First-principles data

When Zn2MnTe3 (Cc) is calculated with r2SCAN+rVV10 and PBEsol+U, the peak electromechanical coupling k² of the shear thickness mode is 0.1 %, the maximum effective transverse piezoelectric coefficient e31,f is 0.05 C m⁻² and the maximum thin-film energy harvesting figure of merit is 0.02 GPa.